Relaxed structures from a DFT study of O on Sb's site at the Sb core of the 90° Shockley partial in GaSb (F-43m)

They can include metastable forms and reference structures, such as a clean host or a free molecule. Learned potentials proposed many of the starting structures, and made any amorphous part.

The defect in the dipole's cell (Ga288OSb287, charge -1), relaxed in r2SCAN:
576
Lattice="21.2393 -21.3152 0.0118 23.7565 21.3152 -0.032 0 0 17.3492" pbc="T T T"
Sb 22.115 -18.209 0.042
Ga 24.59 -17.308 0.03
Sb 16.951 -14.66 0.025
Sb 24.485 -14.651 0.017
Ga 19.465 -13.763 0.024
Ga 26.952 -13.714 0.004
Sb 11.876 -11.128 0.021
Sb 19.438 -11.098 0.016
Ga 21.95 -10.21 0.008
Sb 21.989 -7.549 0.006
Ga 16.983 -6.653 0.004
Ga 24.498 -6.654 -0.004
Ga 9.307 -6.627 0.026
Sb 9.215 -3.96 0.032
Sb 17.11 -3.989 -0.003
Sb 24.622 -3.996 -0.004
Ga 4.147 -3.107 0.037
Ga 19.664 -3.108 0.001
Sb 20.024 -0.459 0.003
Ga 22.543 0.454 -0.012
Sb 38.286 3.038 0.013
Sb 8.269 3.112 -0.007
Sb 22.857 3.103 -0.005
Sb 15.517 3.238 -0.002
Ga 25.383 4.006 -0.004
Ga 40.795 3.992 0.005
Ga 17.996 4.06 -0.004
Sb 33.103 6.503 -0.019
Sb 18.065 6.694 -0.005
Sb 25.501 6.664 -0.005
Ga 28.025 7.543 -0.002
Ga 35.611 7.48 -0.006
Ga 20.551 7.567 -0.007
Sb 20.573 10.213 0
Sb 28.064 10.207 0.001
Ga 15.589 11.11 -0.014
Ga 23.061 11.108 -0.004
Ga 30.586 11.08 0.011
Sb 15.546 13.76 -0.007
Sb 23.021 13.764 0.003
Sb 30.56 13.754 0.004
Ga 18.034 14.599 0.028
Ga 25.514 14.654 0.002
Sb 25.407 17.312 0.007
Ga 20.368 18.197 0.034
Sb 39.172 -4.079 0.088
Sb 3.764 -0.451 0.122
Sb 41.234 -0.468 0.097
Ga 1.217 0.445 0.071
Ga 8.599 0.431 0.091
Ga 38.674 0.39 0.205
Ga 14.954 0.677 0.345
Ga 12.663 0.666 1.343
Sb 13.232 -3.865 2.01
Sb 31.508 -0.526 2.009
Sb 11.877 3.159 2.023
Sb 30.628 -11.084 2.132
Ga 33.126 -10.26 2.141
Sb 33.11 -7.634 2.133
Ga 28.232 -6.657 2.142
Ga 13.176 -6.558 2.101
Sb 28.359 -4.005 2.129
Ga 30.862 -3.11 2.122
Ga 15.864 -3.047 2.146
Ga 26.28 0.46 2.128
Ga 7.028 4.059 2.131
Ga 14.286 4.158 2.129
Ga 9.416 7.602 2.092
Sb 16.839 10.225 2.15
Sb 18.361 -18.195 2.206
Ga 20.855 -17.296 2.203
Sb 20.745 -14.642 2.19
Sb 28.189 -14.616 2.155
Ga 15.671 -13.78 2.198
Ga 23.24 -13.754 2.181
Sb 15.66 -11.097 2.181
Sb 23.204 -11.097 2.173
Ga 10.625 -10.184 2.194
Ga 18.183 -10.202 2.189
Ga 25.695 -10.194 2.168
Sb 10.637 -7.48 2.187
Sb 18.221 -7.53 2.191
Sb 25.733 -7.542 2.16
Ga 20.75 -6.654 2.178
Ga 35.557 -6.704 2.197
Sb 35.504 -4.063 2.233
Sb 5.458 -3.976 2.214
Sb 20.879 -3.991 2.183
Ga 23.409 -3.091 2.165
Ga 37.933 -3.112 2.24
Ga 7.964 -3.024 2.245
Sb 16.42 -0.429 2.248
Sb 23.735 -0.441 2.169
Ga 18.916 0.448 2.205
Ga 42.503 0.47 2.204
Sb 34.417 2.972 2.157
Sb 4.592 3.103 2.187
Sb 19.148 3.107 2.17
Sb 26.639 3.106 2.155
Ga 36.981 3.904 2.183
Ga 21.648 4 2.167
Ga 29.211 3.972 2.163
Sb 29.295 6.64 2.161
Sb 36.908 6.596 2.168
Sb 21.763 6.656 2.163
Sb 14.347 6.769 2.158
Ga 31.859 7.444 2.169
Ga 16.837 7.588 2.153
Ga 24.264 7.559 2.165
Sb 24.304 10.219 2.168
Sb 31.88 10.156 2.166
Ga 19.326 11.087 2.169
Ga 26.811 11.111 2.169
Sb 19.288 13.728 2.182
Sb 26.788 13.775 2.173
Ga 21.757 14.641 2.171
Ga 29.3 14.67 2.178
Sb 21.65 17.293 2.178
Ga 24.117 18.195 2.173
Sb 23.767 20.853 2.195
Sb 37.336 -0.514 2.346
Ga 34.411 0.28 2.275
Ga 5.076 0.457 2.272
Sb 7.67 -0.359 2.429
Sb 12.666 -0.377 3.878
Ga 30.123 0.374 4.126
Ga 12.082 -2.977 4.233
Sb 27.55 -0.454 4.248
Ga 10.67 4.113 4.223
Sb 10.654 6.744 4.246
Ga 26.957 -13.762 4.339
Sb 26.911 -11.115 4.332
Ga 14.398 -10.163 4.341
Ga 21.966 -10.206 4.343
Ga 29.392 -10.24 4.31
Sb 29.394 -7.608 4.315
Sb 14.415 -7.468 4.312
Sb 22.007 -7.547 4.337
Ga 31.892 -6.822 4.31
Ga 24.512 -6.645 4.326
Sb 31.901 -4.21 4.29
Sb 24.65 -3.99 4.317
Ga 19.632 -3.084 4.349
Ga 27.165 -3.093 4.291
Ga 38.787 0.46 4.316
Sb 30.494 3.025 4.308
Sb 15.431 3.108 4.274
Sb 22.874 3.106 4.332
Sb 8.203 3.231 4.334
Ga 17.916 3.999 4.325
Ga 25.402 4.006 4.321
Ga 40.847 4.02 4.347
Sb 18.024 6.658 4.324
Sb 25.52 6.67 4.327
Ga 20.519 7.534 4.328
Ga 35.639 7.498 4.343
Ga 13.125 7.617 4.326
Ga 28.046 7.558 4.326
Sb 13.116 10.24 4.322
Sb 20.555 10.184 4.331
Sb 28.091 10.23 4.332
Ga 15.61 11.078 4.325
Ga 23.041 11.095 4.333
Ga 30.626 11.106 4.333
Sb 15.583 13.709 4.326
Sb 23.008 13.751 4.338
Sb 30.628 13.807 4.335
Ga 18.044 14.621 4.342
Ga 25.498 14.643 4.337
Sb 25.385 17.299 4.342
Ga 20.409 18.203 4.345
Sb 22.113 -18.202 4.375
Ga 24.592 -17.305 4.368
Sb 24.478 -14.654 4.352
Sb 16.983 -14.638 4.364
Ga 19.49 -13.751 4.361
Sb 11.886 -11.115 4.363
Sb 19.457 -11.091 4.351
Ga 16.964 -6.608 4.359
Ga 9.39 -6.51 4.366
Sb 39.207 -4.047 4.36
Sb 17.054 -3.935 4.367
Sb 9.413 -3.794 4.373
Ga 4.113 -3.117 4.368
Sb 3.751 -0.457 4.377
Sb 41.315 -0.455 4.361
Sb 20.002 -0.437 4.43
Ga 15.154 0.433 4.394
Ga 1.239 0.459 4.369
Ga 22.555 0.454 4.373
Sb 38.346 3.101 4.358
Ga 33.128 3.79 4.372
Sb 33.127 6.518 4.358
Ga 34.306 -3.241 4.467
Ga 8.779 0.662 4.706
Sb 33.914 -0.651 4.966
Ga 11.066 0.652 5.704
Sb 31.286 -0.648 6.269
Ga 30.793 -3.239 6.449
Sb 11.815 3.146 6.373
Ga 9.425 7.582 6.437
Sb 20.745 -14.646 6.536
Sb 28.185 -14.61 6.525
Ga 23.239 -13.762 6.526
Ga 15.707 -13.745 6.53
Sb 15.68 -11.073 6.508
Sb 23.198 -11.104 6.517
Sb 30.633 -11.096 6.477
Ga 10.626 -10.185 6.532
Ga 18.202 -10.194 6.518
Ga 25.688 -10.208 6.5
Ga 33.118 -10.233 6.506
Sb 25.715 -7.557 6.499
Sb 33.117 -7.608 6.507
Sb 10.635 -7.483 6.533
Sb 18.242 -7.531 6.508
Ga 35.61 -6.792 6.53
Ga 20.769 -6.652 6.505
Ga 28.21 -6.687 6.485
Ga 13.171 -6.559 6.503
Sb 35.594 -4.173 6.549
Sb 5.427 -4.005 6.526
Sb 20.903 -3.993 6.496
Sb 28.295 -4.041 6.48
Sb 13.218 -3.865 6.49
Ga 37.989 -3.153 6.526
Ga 23.437 -3.092 6.485
Ga 7.921 -3.05 6.522
Sb 37.766 -0.485 6.532
Sb 23.836 -0.45 6.495
Ga 26.386 0.456 6.453
Ga 42.539 0.469 6.523
Sb 4.585 3.114 6.53
Sb 19.12 3.097 6.495
Sb 26.653 3.109 6.482
Ga 14.3 4.016 6.46
Ga 21.632 3.989 6.489
Ga 29.217 3.966 6.456
Ga 37.057 3.982 6.546
Ga 7.034 4.068 6.531
Sb 21.754 6.649 6.494
Sb 29.3 6.637 6.488
Sb 14.324 6.669 6.477
Sb 36.956 6.651 6.519
Ga 31.854 7.464 6.517
Ga 16.807 7.553 6.493
Ga 24.256 7.55 6.488
Sb 16.828 10.199 6.502
Sb 24.298 10.21 6.497
Sb 31.876 10.17 6.508
Ga 19.319 11.068 6.495
Ga 26.804 11.1 6.496
Sb 19.291 13.713 6.494
Sb 26.774 13.761 6.503
Ga 21.76 14.642 6.508
Ga 29.282 14.648 6.492
Sb 21.658 17.297 6.514
Ga 24.128 18.204 6.517
Sb 23.828 20.869 6.53
Sb 18.361 -18.198 6.559
Ga 20.856 -17.304 6.551
Ga 15.815 -3.006 6.559
Sb 7.325 -0.433 6.633
Ga 4.838 0.45 6.592
Ga 18.678 0.454 6.58
Sb 34.55 3.022 6.604
Sb 16.075 -0.345 6.741
Ga 35.309 0.46 6.891
Sb 11.065 -0.411 8.215
Ga 29.415 -10.195 8.645
Sb 14.449 -7.522 8.649
Ga 27.148 -3.089 8.646
Ga 11.711 -3.005 8.562
Sb 27.621 -0.456 8.608
Ga 30.233 0.434 8.568
Ga 22.566 0.452 8.631
Sb 30.489 3.079 8.628
Ga 25.385 4.003 8.64
Ga 10.683 4.095 8.562
Sb 10.645 6.725 8.607
Ga 28.025 7.54 8.65
Ga 13.128 7.576 8.644
Sb 13.12 10.207 8.65
Sb 22.112 -18.208 8.726
Ga 24.589 -17.309 8.711
Sb 24.486 -14.651 8.697
Sb 16.974 -14.642 8.708
Ga 19.483 -13.751 8.706
Ga 26.953 -13.713 8.682
Sb 11.883 -11.116 8.706
Sb 19.449 -11.088 8.695
Sb 26.923 -11.071 8.674
Ga 14.406 -10.204 8.681
Ga 21.959 -10.202 8.686
Sb 29.436 -7.551 8.655
Sb 21.997 -7.541 8.682
Ga 31.927 -6.679 8.669
Ga 9.305 -6.626 8.7
Ga 16.989 -6.647 8.679
Ga 24.507 -6.647 8.671
Sb 39.224 -4.106 8.665
Sb 9.211 -3.959 8.707
Sb 17.116 -3.984 8.669
Sb 24.632 -3.987 8.665
Sb 31.987 -4.033 8.669
Ga 4.145 -3.109 8.716
Ga 19.67 -3.104 8.667
Sb 20.038 -0.456 8.661
Sb 41.396 -0.468 8.712
Ga 38.92 0.445 8.681
Sb 8.265 3.112 8.67
Sb 22.859 3.104 8.654
Sb 38.34 3.064 8.728
Sb 15.515 3.237 8.669
Ga 40.837 4.013 8.709
Ga 17.993 4.061 8.663
Sb 33.117 6.529 8.701
Sb 18.062 6.695 8.658
Sb 25.501 6.663 8.655
Ga 35.628 7.497 8.686
Ga 20.549 7.568 8.663
Sb 20.572 10.214 8.668
Sb 28.063 10.206 8.663
Ga 15.605 11.072 8.683
Ga 23.059 11.109 8.669
Ga 30.583 11.088 8.663
Sb 15.58 13.71 8.712
Sb 23.02 13.765 8.678
Sb 30.556 13.76 8.667
Ga 18.06 14.574 8.664
Ga 25.513 14.656 8.678
Sb 25.404 17.313 8.688
Ga 20.412 18.183 8.687
Ga 34.51 -3.287 8.765
Sb 3.761 -0.452 8.819
Ga 1.215 0.447 8.786
Ga 8.592 0.431 8.772
Ga 33.114 3.802 8.753
Ga 14.952 0.676 9.018
Sb 35.044 -0.728 9.291
Ga 12.662 0.663 10.018
Sb 13.235 -3.862 10.684
Sb 37.603 -0.686 10.682
Sb 11.877 3.155 10.698
Sb 28.19 -14.613 10.833
Sb 30.628 -11.078 10.814
Ga 33.123 -10.253 10.829
Ga 25.691 -10.199 10.846
Sb 33.11 -7.62 10.832
Sb 25.722 -7.549 10.841
Ga 28.216 -6.666 10.824
Ga 13.178 -6.553 10.778
Sb 28.301 -4.017 10.821
Ga 23.405 -3.092 10.831
Ga 30.786 -3.147 10.834
Ga 15.868 -3.045 10.818
Sb 23.742 -0.443 10.816
Ga 26.293 0.462 10.753
Sb 19.151 3.108 10.836
Sb 26.622 3.11 10.804
Ga 21.651 4 10.832
Ga 29.181 3.978 10.797
Ga 7.029 4.06 10.809
Ga 14.287 4.15 10.803
Sb 29.286 6.65 10.814
Sb 21.763 6.658 10.834
Sb 14.351 6.76 10.832
Ga 31.827 7.521 10.826
Ga 9.416 7.605 10.771
Ga 16.848 7.559 10.831
Ga 24.265 7.556 10.831
Sb 16.858 10.188 10.833
Sb 24.303 10.217 10.84
Sb 31.864 10.208 10.831
Ga 19.334 11.084 10.841
Ga 26.81 11.107 10.837
Sb 19.295 13.727 10.847
Sb 26.784 13.773 10.848
Ga 29.296 14.67 10.849
Sb 18.368 -18.21 10.906
Ga 20.861 -17.306 10.896
Sb 20.741 -14.651 10.875
Ga 15.642 -13.82 10.875
Ga 23.236 -13.759 10.863
Sb 15.646 -11.125 10.86
Sb 23.2 -11.103 10.853
Ga 10.625 -10.172 10.873
Ga 18.17 -10.217 10.865
Sb 10.639 -7.472 10.864
Sb 18.214 -7.541 10.866
Ga 35.583 -6.784 10.926
Ga 20.743 -6.659 10.851
Sb 5.453 -3.977 10.893
Sb 20.874 -3.994 10.853
Ga 38.021 -3.293 10.851
Ga 7.961 -3.025 10.923
Sb 31.15 -0.515 10.864
Sb 16.428 -0.428 10.915
Ga 18.925 0.448 10.866
Ga 42.435 0.448 10.945
Sb 4.594 3.103 10.867
Ga 36.887 3.803 10.886
Sb 36.874 6.528 10.851
Ga 21.763 14.64 10.851
Sb 21.648 17.293 10.861
Ga 24.115 18.196 10.859
Sb 23.727 20.85 10.912
Sb 35.559 -4.138 10.998
Ga 5.071 0.456 10.965
Sb 34.285 2.83 11.005
Sb 7.666 -0.36 11.111
Ga 33.69 0.119 11.378
Sb 12.678 -0.378 12.552
Ga 12.086 -2.975 12.907
Ga 29.875 0.481 12.939
Sb 15.439 3.105 12.948
Ga 10.672 4.108 12.898
Sb 10.654 6.737 12.92
Ga 24.604 -17.297 13.047
Sb 16.939 -14.692 13.043
Sb 24.488 -14.644 13.03
Ga 19.456 -13.784 13.039
Ga 26.968 -13.74 13.016
Sb 11.88 -11.124 13.036
Sb 19.435 -11.119 13.027
Sb 26.932 -11.086 13.009
Ga 14.388 -10.173 13.016
Ga 21.946 -10.223 13.02
Ga 29.417 -10.185 12.987
Sb 21.988 -7.562 13.013
Sb 14.413 -7.475 12.986
Sb 29.439 -7.536 12.993
Ga 24.491 -6.655 13.005
Ga 31.942 -6.687 12.996
Ga 16.959 -6.613 13.033
Ga 9.39 -6.505 13.041
Sb 24.614 -3.998 12.998
Sb 31.977 -4.027 12.991
Sb 17.053 -3.938 13.04
Sb 9.417 -3.791 13.047
Ga 19.63 -3.086 13.02
Ga 27.119 -3.096 12.988
Ga 34.342 -2.835 13.032
O 34.171 -0.853 13.005
Sb 27.392 -0.443 12.966
Ga 22.557 0.451 13.031
Sb 38.274 3.027 13.043
Sb 22.869 3.104 13.001
Sb 30.392 3.101 12.988
Sb 8.206 3.226 13.009
Ga 17.926 3.989 13.002
Ga 25.396 4.002 12.99
Ga 32.986 3.965 13.028
Ga 40.808 3.959 13.032
Sb 18.034 6.645 13.005
Sb 33.065 6.629 13.013
Sb 25.516 6.667 12.997
Ga 20.525 7.536 13.005
Ga 35.615 7.486 13.015
Ga 13.127 7.601 12.999
Ga 28.041 7.554 12.994
Sb 13.118 10.222 12.995
Sb 20.556 10.191 13.013
Sb 28.088 10.229 13.002
Ga 15.623 11.015 13.008
Ga 23.044 11.093 13.011
Ga 30.614 11.128 13.008
Sb 15.615 13.635 13.02
Sb 23.004 13.751 13.023
Sb 30.624 13.821 13.011
Ga 18.058 14.585 13.024
Ga 25.496 14.639 13.017
Sb 25.376 17.296 13.029
Ga 20.4 18.199 13.032
Sb 22.127 -18.204 13.06
Sb 39.221 -4.092 13.054
Ga 4.107 -3.121 13.051
Sb 3.729 -0.462 13.066
Sb 41.085 -0.487 13.06
Sb 20.003 -0.438 13.095
Ga 15.166 0.431 13.065
Ga 38.411 0.363 13.079
Ga 1.207 0.451 13.075
Ga 8.791 0.658 13.379
Ga 11.077 0.651 14.376
Ga 33.663 0.075 14.658
Sb 31.086 -0.508 15.04
Sb 11.821 3.144 15.047
Sb 30.631 -11.095 15.146
Ga 35.575 -6.762 15.126
Sb 35.541 -4.122 15.089
Ga 30.772 -3.142 15.14
Sb 34.263 2.807 15.051
Ga 14.306 4.01 15.134
Ga 9.426 7.582 15.107
Sb 18.348 -18.22 15.234
Ga 20.848 -17.317 15.222
Sb 20.733 -14.659 15.209
Sb 28.187 -14.608 15.198
Ga 15.631 -13.826 15.202
Ga 23.231 -13.766 15.198
Sb 15.642 -11.132 15.178
Sb 23.194 -11.108 15.189
Ga 10.622 -10.182 15.202
Ga 18.168 -10.231 15.191
Ga 25.686 -10.203 15.173
Ga 33.115 -10.242 15.166
Sb 18.22 -7.559 15.182
Sb 25.714 -7.551 15.171
Sb 33.108 -7.616 15.162
Sb 10.636 -7.481 15.205
Ga 20.747 -6.67 15.181
Ga 28.207 -6.663 15.158
Ga 13.171 -6.559 15.175
Sb 5.431 -4.01 15.203
Sb 20.881 -4.008 15.175
Sb 28.289 -4.017 15.158
Sb 13.221 -3.864 15.164
Ga 37.99 -3.261 15.239
Ga 7.925 -3.052 15.196
Ga 23.412 -3.103 15.173
Ga 15.817 -3.006 15.233
Sb 23.772 -0.456 15.192
Ga 42.378 0.43 15.223
Ga 26.29 0.469 15.18
Sb 4.594 3.114 15.204
Sb 19.127 3.094 15.177
Sb 26.614 3.116 15.173
Ga 36.855 3.792 15.185
Ga 21.639 3.986 15.169
Ga 29.163 3.994 15.17
Ga 7.04 4.07 15.204
Sb 36.865 6.52 15.182
Sb 21.758 6.647 15.172
Sb 14.329 6.661 15.15
Sb 29.279 6.659 15.175
Ga 16.815 7.537 15.176
Ga 24.262 7.544 15.168
Ga 31.823 7.514 15.198
Sb 16.837 10.181 15.193
Sb 24.301 10.205 15.175
Sb 31.862 10.202 15.188
Ga 19.319 11.077 15.183
Ga 26.807 11.093 15.174
Sb 19.281 13.725 15.204
Sb 26.776 13.755 15.18
Ga 21.75 14.648 15.192
Ga 29.283 14.644 15.175
Sb 21.633 17.306 15.212
Ga 24.108 18.207 15.2
Sb 23.727 20.863 15.209
Sb 7.334 -0.435 15.303
Ga 4.852 0.45 15.257
Ga 18.687 0.451 15.256
Sb 37.486 -0.67 15.437
Sb 16.081 -0.345 15.416
Sb 34.909 -0.637 16.848
Sb 11.071 -0.412 16.886
Ga 11.714 -3.006 17.235
Ga 10.686 4.096 17.234
Sb 26.921 -11.073 17.344
Ga 14.398 -10.213 17.348
Ga 29.411 -10.2 17.315
Sb 29.43 -7.558 17.318
Sb 14.444 -7.529 17.319
Ga 31.918 -6.694 17.321
Sb 31.984 -4.058 17.291
Ga 34.471 -3.214 17.295
Ga 27.132 -3.092 17.335
Sb 27.53 -0.454 17.328
Ga 30.105 0.413 17.318
Sb 30.429 3.059 17.326
Ga 33.055 3.763 17.293
Sb 10.647 6.725 17.276
Ga 13.13 7.575 17.311
Sb 13.12 10.205 17.311
